Simulation summary

According to r2SCAN+rVV10, the coincidence interface of W(110) with N-terminated TiN(111) (matched at 14:13 surface cells, rotated by 0.8°, TiN strained by 0.8% and -2.2%) (remark: not checked against measurements; an idealized interface; its electronic or magnetic state is unsure) has a cleavage work within the tungsten, leaving the interfacial tungsten layer attached of 7.36 J m⁻².
According to r2SCAN+rVV10, iPrOH adsorbed on hydroxylated rutile SnO2(110), with 4.7 terminal OH and 4.7 bridging OH per nm² (coverage 0.78 per nm², intact) (remark: not checked against measurements; depends on the slab's thickness) has an E_slab+ads − E_slab − E_ads,free of -0.80 eV.
At the DFT-PBEsol level, the band of the O-H stretch of hydrogen-bonded OH bonded to two Hf (one mode per cell) at the reacting site before the step O-H* + SiMe2(NMe2)2 → O-SiMe2(NMe2)* + HNMe2 on hydroxylated monoclinic HfO2(-111) slab carrying 2.3 bridging and 2.3 terminal OH groups per square nanometer (1.3 nm² cell) (remark: not checked against measurements) shows an integrated IR absorption intensity per cell, polarised along the surface normal of 47 km/mol.
At the DFT-r2SCAN level, Au_{Si}–O_{i} in Si (charge +1, Cs symmetry, atom: the defect's O, with 2 Si as neighbours) shows a highest local vibrational mode (LVM) frequency with only this atom allowed to move of 965 cm^-1, an Einstein wavenumber along the intermediate principal axis (all other atoms fixed) of 231 cm^-1 and a single-atom vibrational frequency in the softest direction with all other atoms frozen of 157 cm^-1.
At the r2SCAN on r2SCAN+rVV10 geometries level, the reaction Si-CH3 + HF → Si-F + CH4 of one molecule with one Si-CH3 bond in porous OSG (SiCOH) with CH3/Si = 2/3 (Si27C18O45H54 cell) (at one 1.84 Å bond picked for a low transition state, with the attacked Si bonded to O at 1.62, O at 1.62, O at 1.63 and C at 1.84 Å, and the leaving C to H at 1.09, H at 1.10, H at 1.10 and Si at 1.84 Å at angles of 110°, 111° and 111° to the bond) (remark: the same calculation in r2SCAN+rVV10 missed its lab check on reaction energies; the glass is a bond-switching model) shows a reaction energy (relative to the gas-phase molecule and pristine glass, by-product in the gas phase, negative if exothermic) of -1.65 eV.
According to HSE06 on r2SCAN geometries, an In atom (neighbours O at 2.09, 2.12, 2.14, 2.17 and 2.29 Å; nearest metal In at 3.03 Å; 2.27 Å from the defect) at an O vacancy (charge +1; the missing O was bonded to 4 In; nearest metals In at 2.0 Å, In at 2.0 Å, In at 2.3 Å, In at 3.6 Å and In at 3.7 Å) in amorphous InGaZnO_x (In/Ga/Zn molar ratio 5/1/3) (remark: a learned potential made the glass; it may ionize in a larger cell; this form is never the stable one in HSE06) has a s-orbital spin population in the atom's PAW sphere of 0.014 electrons, a p-orbital spin population in the atom's PAW sphere of 0.018 electrons and an on-site d spin population (PAW sphere) of 0.007 electrons.
At the scalar-relativistic LDA level, an isolated system of one neutral phosphorus atom and one neutral tellurium atom (lowest electronic state found, classical scattering by the repulsive part of the potential, by centre-of-mass energy) (remark: not checked against measurements) shows a momentum transfer cross-section σ_mt at a collision energy of 100 eV of 4.27 Å², a momentum transfer cross-section σ_mt at a collision energy of 300 eV of 2.52 Å², a momentum transfer cross-section σ_mt at a collision energy of 1000 eV of 1.30 Å² and a momentum transfer cross-section σ_mt at a collision energy of 3000 eV of 0.619 Å².
According to rev-vdW-DF2, solid Sn(C5H8NS2)(Me)2Cl (C5H8NS2 has SMILES S=C([S-])N1CCCC1) (molecular crystal, space group P-1, 2 formula units per primitive cell) has a shortest Sn···Cl contact between neighbouring molecules of 3.84 angstrom.
At the r2SCAN+rVV10 level, a free-standing (101) film of 6 cation layers cut from tetragonal (P42/nmc) Hf0.5Zr0.5O2 (indexed on a 3.6 × 3.6 × 5.2 Å cell, Hf and Zr in alternate planes, bare, doped with 2 Gd for Hf and 1 O vacancy per 45 Å² cell, dopants in the outermost cation layer) (remark: this method missed its lab check; the doped film is only metastable; the doped film is only metastable with the dopants in the middle) shows an energy change on dopant segregation from the film center (negative if energetically preferred) of -0.730 eV per Gd.
According to ωB97M(2) with measured sublimation enthalpies and rev-vdW-DF2's formation energy of the solid, the overall reaction WF6(g) + (7/6) Si3H8(g) = WSi2(s) + (3/2) SiF4(g) + (14/3) H2(g) (remark: the same calculation in ωB97M-V missed its lab check) has an enthalpy of reaction at 298 K of -7.52 eV.
At the r2SCAN+rVV10//rev-vdW-DF2 level, the (100) facet of orthorhombic RhSi [Pnma] (outer planes as cut: Si/Rh2/Si/Si at depths of 0.0/1.0/2.1/2.8 Å, axes: 5.6 × 3.1 × 6.4 Å) (remark: not checked against measurements) shows a vacuum work function of 4.93 eV.
According to r2SCAN+rVV10 with PBEsol's Born charges and ε∞, Sr3Ti2O7 in the Ruddlesden-Popper structure with 4 substitutional Ca on the Sr sublattice per 2-formula-unit cell (lowest arrangement found, stress-free, space group Cmc21, the ideal Ruddlesden-Popper cell's axes a ≤ b, single domain at 0 K and fixed strain) (remark: this method missed its lab check; seems to include a switch that may be irreversible; the cell is polar, so this may be a frozen ferroelectric's response) has an ε_r along b between E = −1 and +1 MV/cm of 179, an induced polarization along b at 1 MV/cm (stiffer sense) of 8.15 μC/cm², an energy storage density at 1 MV/cm along b, in the stiffer direction of 3.63 J/cm³, a P(1 MV/cm) − P(0) along the softer sense of b of 23.44 μC/cm² and a charged energy density for a b-axis field of 1 MV/cm with the dielectrically softer polarity of 4.14 J/cm³.